- 4H-carborundum, Zn_i defect, 4H polytype, neutral: HSE06 (remark: from a small supercell, whose images affect the defect strongly) shortest Zn–C interatomic distance 1.85 angstrom, spring constant for stretching between zinc and the closest carbon atom 16.8 eV/Å², d(Zn–C) for the 2nd closest C atom 2.07 angstrom, bond-stretching force constant between zinc and its 2nd closest carbon atom 5.7 eV/Å², d(Zn–C) for the 3rd–4th nearest C atoms 2.09 angstrom, spring constant for stretching between zinc and the 3rd to 4th closest carbon atoms 4.7 eV/Å²